ordered Cs0.5Rb1.5Se (No. 115), at the lattice parameters of CsRb3S2 / HSE06 hybrid DFT / wavenumber of the lowest-lying optical phonon at the Brillouin zone centre (negative if imaginary): 52.57 1/cm
Ge3SeTe2 (No. 156), +1.2% (0001) biaxial strain / DFT-LDA / wavenumber of the lowest-lying optical phonon at the Brillouin zone centre (negative if imaginary): 59.13 1/cm